## nitrided SiO2/Si(001), Si dangling bond (backed by three Si, a centre of the Pb family) near the interface, at a depth of 1.0 Å in the Si from interface 1
hybrid DFT (HSE06) results
remark: one site in one model; this method failed its lab check
ε(0/-1) − E_VBM, Si: 1.05 eV
thermodynamic transition level (0/-1), energy below the conduction band minimum of Si: 0.08 eV
(0/-1) charge transition level above the a-SiO2 VBM: 4.86 eV
energy from the 0/-1 transition level up to the amorphous SiO2 CBM: 2.61 eV